First-principles data

Crystal & Space group & Method & Remark & Energy of mixing from Sn2Ge3SSe4 and Sn2Ge3STe4 in the R3m structure [meV/atom] \\
\hline
Sn$_4$Ge$_6$S$_2$Te$_5$Se$_3$ & Pm & DFT (PBEsol) & - & 13.78 \\
Sn$_4$Ge$_6$S$_2$TeSe$_7$ & Pm & HSE06 hybrid DFT & doubtful: it includes the strain energy of another functional's geometry & 1.722 \\